First-principles data

| Crystal | Space group | Theory | Mean bond length at the V site for 10-fold coordination [angstrom] |
|---|---|---|---|
| Co₄MnSn₆V | Immm | DFT-r2SCAN | 2.706 |